Relaxed structures from a DFT study of these cases:
- solid Mn(C17H29)(C13H23) (C17H29 has SMILES CC(C)(C)c1cc(C(C)(C)C)[c-](C(C)(C)C)c1, C13H23 has SMILES C=C(C=C([CH2-])C(C)(C)C)C(C)(C)C); molecular crystal
- gaseous Mn(C17H29)(C13H23) (C17H29 has SMILES CC(C)(C)c1cc(C(C)(C)C)[c-](C(C)(C)C)c1, C13H23 has SMILES C=C(C=C([CH2-])C(C)(C)C)C(C)(C)C)

They can include metastable forms, forms that only their symmetry keeps from distorting, and reference structures, such as a clean host or a free molecule. Many lattices were held, and may come from another functional.

The crystal (Mn(C17H29)(C13H23), net moment 20 μB), relaxed in rev-vdW-DF2 with the lattice free:
{"group": "P2_1/c", "cell": {"a": 15.022, "b": 9.649, "c": 20.751, "beta": 115.52}, "sites": [["C", "4e", 0.0373, 0.7303, 0.0687], ["C", "4e", 0.0386, 0.0929, 0.1789], ["C", "4e", 0.0765, 0.2332, 0.4651], ["C", "4e", 0.0892, 0.6034, 0.7636], ["C", "4e", 0.097, 0.1109, 0.3596], ["C", "4e", 0.1116, 0.2247, 0.4065], ["C", "4e", 0.1118, 0.1326, 0.0084], ["C", "4e", 0.1154, 0.108, 0.5156], ["C", "4e", 0.1228, 0.0395, 0.2489], ["C", "4e", 0.1371, 0.1413, 0.3095], ["C", "4e", 0.1621, 0.1728, 0.8858], ["C", "4e", 0.178, 0.2198, 0.8258], ["C", "4e", 0.187, 0.1227, 0.7124], ["C", "4e", 0.2056, 0.7378, 0.4625], ["C", "4e", 0.2174, 0.0136, 0.239], ["C", "4e", 0.2336, 0.5235, 0.3182], ["C", "4e", 0.2337, 0.128, 0.7946], ["C", "4e", 0.3027, 0.7453, 0.594], ["C", "4e", 0.3104, 0.743, 0.0226], ["C", "4e", 0.3391, 0.5632, 0.943], ["C", "4e", 0.3427, 0.1734, 0.8235], ["C", "4e", 0.3553, 0.6049, 0.0134], ["C", "4e", 0.3755, 0.2018, 0.1437], ["C", "4e", 0.3767, 0.6378, 0.5187], ["C", "4e", 0.404, 0.2023, 0.5116], ["C", "4e", 0.4068, 0.5215, 0.0741], ["C", "4e", 0.4245, 0.1214, 0.5753], ["C", "4e", 0.4492, 0.7138, 0.3394], ["C", "4e", 0.4581, 0.1997, 0.6468], ["C", "4e", 0.484, 0.1032, 0.7112], ["H", "4e", 0.0159, 0.5992, 0.7635], ["H", "4e", 0.0223, 0.016, 0.136], ["H", "4e", 0.029, 0.6076, 0.3136], ["H", "4e", 0.056, 0.192, 0.161], ["H", "4e", 0.0605, 0.0144, 0.3611], ["H", "4e", 0.0638, 0.7334, 0.0267], ["H", "4e", 0.0666, 0.6358, 0.1008], ["H", "4e", 0.0685, 0.6796, 0.6038], ["H", "4e", 0.0799, 0.0406, 0.9749], ["H", "4e", 0.0834, 0.6768, 0.7213], ["H", "4e", 0.0887, 0.0099, 0.4865], ["H", "4e", 0.0888, 0.1308, 0.0522], ["H", "4e", 0.0899, 0.1127, 0.5581], ["H", "4e", 0.1095, 0.0882, 0.6911], ["H", "4e", 0.1421, 0.6461, 0.8152], ["H", "4e", 0.1578, 0.5615, 0.302], ["H", "4e", 0.1579, 0.6738, 0.9602], ["H", "4e", 0.1723, 0.6431, 0.4724], ["H", "4e", 0.1845, 0.0723, 0.9114], ["H", "4e", 0.1892, 0.2219, 0.6874], ["H", "4e", 0.1928, 0.1233, 0.0321], ["H", "4e", 0.1969, 0.105, 0.5412], ["H", "4e", 0.2031, 0.5646, 0.6968], ["H", "4e", 0.205, 0.7266, 0.4096], ["H", "4e", 0.2274, 0.0466, 0.6953], ["H", "4e", 0.2455, 0.1067, 0.2236], ["H", "4e", 0.2593, 0.6688, 0.1012], ["H", "4e", 0.2659, 0.6471, 0.5954], ["H", "4e", 0.2687, 0.5899, 0.2925], ["H", "4e", 0.2752, 0.5362, 0.3762], ["H", "4e", 0.2766, 0.5268, 0.7887], ["H", "4e", 0.2984, 0.6366, 0.9], ["H", "4e", 0.3087, 0.2397, 0.636], ["H", "4e", 0.342, 0.5365, 0.518], ["H", "4e", 0.3507, 0.2188, 0.3095], ["H", "4e", 0.356, 0.1262, 0.1], ["H", "4e", 0.3756, 0.7442, 0.6401], ["H", "4e", 0.3786, 0.1645, 0.8823], ["H", "4e", 0.3831, 0.106, 0.8023], ["H", "4e", 0.3885, 0.7193, 0.8373], ["H", "4e", 0.3892, 0.6462, 0.4703], ["H", "4e", 0.4, 0.143, 0.1941], ["H", "4e", 0.4031, 0.5208, 0.9371], ["H", "4e", 0.4112, 0.1851, 0.0203], ["H", "4e", 0.42, 0.0421, 0.7075], ["H", "4e", 0.4234, 0.57, 0.1253], ["H", "4e", 0.4242, 0.6593, 0.2877], ["H", "4e", 0.446, 0.1709, 0.4815], ["H", "4e", 0.4492, 0.6401, 0.5654], ["H", "4e", 0.4559, 0.5311, 0.7829], ["H", "4e", 0.4632, 0.6354, 0.3812], ["H", "4e", 0.4908, 0.6657, 0.7397], ["Mn", "4e", 0.2666, 0.1357, 0.4277]]}

A free molecule (30 C, 52 H and 1 Mn atoms, net moment 5 μB), relaxed in rev-vdW-DF2:
83
pbc="F F F"
H 1.82 0.41 3.531
H -0.402 3.457 1.001
H 1.345 3.118 0.91
H 0.751 4.524 1.831
H -0.429 4.222 4.039
H -0.714 2.586 4.697
H -1.627 3.144 3.274
H 2.649 2.4 2.98
H 1.814 2.254 4.553
H 1.989 3.844 3.784
H 2.923 -1.108 4.541
H 3.744 -0.506 3.072
H 4.154 -2.105 3.736
H 2.598 -3.992 3.695
H 1.035 -3.903 2.838
H 1.252 -3.036 4.378
H 3.395 -1.668 0.859
H 2.266 -3.038 0.692
H 3.772 -3.237 1.615
H 2.597 0.448 0.053
H 2.324 2.002 -0.775
H 3.894 1.174 -0.941
H 2.077 2.111 -3.294
H 2.191 0.628 -4.273
H 3.65 1.291 -3.483
H 4.104 -0.896 -2.322
H 2.704 -1.597 -3.172
H 2.829 -1.727 -1.397
H -3.759 -3.183 -0.784
H -3.565 -1.467 -0.354
H -2.294 -2.638 0.066
H -2.871 -1.816 -4.154
H -4.066 -1.161 -3.01
H -3.964 -2.91 -3.265
H -2.282 -4.279 -2.415
H -0.835 -3.691 -1.572
H -1.03 -3.396 -3.325
H -4.374 -0.012 -1.505
H -4.764 1.695 -1.252
H -3.68 0.857 -0.114
H -2.326 1.925 -4.098
H -4.016 2.226 -3.607
H -3.459 0.566 -3.942
H -2.034 2.826 -0.505
H -3.32 3.449 -1.568
H -1.664 3.315 -2.181
H -1.73 0.138 2.062
H -1.627 1.825 1.441
H 0.261 -2.715 1.071
H -0.988 -1.708 1.876
H 0.548 -2.155 -2.115
H 0.003 2.13 -1.855
C 1.004 0.124 2.873
C 0.126 1.158 2.493
C 1.05 -1.184 2.363
C 0.539 3.475 1.569
C -0.645 3.175 3.768
C 1.808 2.776 3.584
C 3.325 -1.402 3.558
C 1.754 -3.33 3.442
C 2.957 -2.532 1.382
C 2.804 1.015 -0.871
C 2.566 1.127 -3.366
C 3.018 -1.068 -2.258
C -3.03 -2.358 -0.704
C -3.367 -1.987 -3.185
C -1.562 -3.448 -2.362
C -3.958 0.947 -1.177
C -3.166 1.529 -3.506
C -2.411 2.828 -1.538
C 0.467 2.618 2.852
C 2.262 -2.083 2.683
C 2.281 0.271 -2.115
C -2.324 -2.14 -2.061
C -2.755 1.403 -2.021
C -1.054 0.927 1.702
C 0.038 -1.72 1.48
C 0.076 -1.179 -2.056
C -0.207 1.064 -1.911
C 0.781 0.051 -2.007
C -1.342 -0.954 -2.018
C -1.524 0.487 -1.928
Mn -0.383 -0.215 0.017

A free molecule (30 C, 52 H and 1 Mn atoms, net moment 5 μB), relaxed in rev-vdW-DF2:
83
pbc="F F F"
H 1.86 0.4 3.486
H -0.519 4.148 2.104
H 0.553 3.721 0.744
H 1.119 4.826 2.018
H 1.415 4.042 4.38
H 1.364 2.303 4.779
H -0.145 3.171 4.402
H 2.767 2.394 1.267
H 3.113 1.903 2.94
H 3.086 3.627 2.515
H 2.696 -1.218 4.565
H 3.527 -0.974 3.001
H 3.612 -2.548 3.827
H 1.657 -4.016 4.074
H 0.104 -3.645 3.277
H 0.619 -2.701 4.696
H 2.77 -2.258 0.949
H 1.364 -3.351 1.006
H 2.85 -3.773 1.885
H 1.871 2.561 -0.813
H 1.787 2.789 -2.579
H 3.36 2.523 -1.791
H 2.133 0.836 -4.151
H 2.642 -0.749 -3.518
H 3.764 0.638 -3.447
H 4.037 0.289 -0.936
H 2.925 -1.099 -1.019
H 2.601 0.226 0.127
H -3.437 -3.594 -0.979
H -3.57 -1.867 -0.582
H -2.214 -2.817 0.054
H -2.285 -2.163 -4.234
H -3.711 -1.661 -3.298
H -3.335 -3.385 -3.466
H -1.599 -4.479 -2.305
H -0.373 -3.64 -1.332
H -0.392 -3.444 -3.109
H -5.092 1.035 -1.614
H -4.022 0.321 -0.384
H -4.429 -0.585 -1.865
H -2.452 1.728 -4.179
H -4.21 1.739 -3.861
H -3.359 0.201 -4.161
H -2.666 2.52 -0.541
H -3.92 2.986 -1.719
H -2.211 3.14 -2.152
H -1.687 0.796 2.073
H -1.242 2.366 1.294
H -0.44 -2.506 1.373
H -1.411 -1.18 2.089
H 0.826 -1.921 -1.879
H -0.41 2.226 -1.916
C 0.98 0.243 2.864
C 0.356 1.42 2.384
C 0.715 -1.077 2.483
C 0.521 3.921 1.827
C 0.921 3.084 4.143
C 2.601 2.655 2.324
C 2.952 -1.694 3.606
C 0.975 -3.201 3.781
C 2.194 -2.935 1.597
C 2.297 2.235 -1.775
C 2.707 0.337 -3.354
C 2.976 -0.008 -0.884
C -2.861 -2.666 -0.823
C -2.889 -2.385 -3.339
C -1.025 -3.543 -2.214
C -4.196 0.41 -1.469
C -3.272 1.185 -3.683
C -2.932 2.512 -1.609
C 1.094 2.751 2.643
C 1.706 -2.197 2.861
C 2.155 0.719 -1.964
C -2.008 -2.362 -2.073
C -2.997 1.072 -2.166
C -0.873 1.404 1.656
C -0.427 -1.452 1.676
C 0.202 -1.031 -1.905
C -0.443 1.14 -1.923
C 0.697 0.301 -1.897
C -1.232 -1.037 -1.97
C -1.649 0.357 -1.966
Mn -0.532 -0.041 0.074
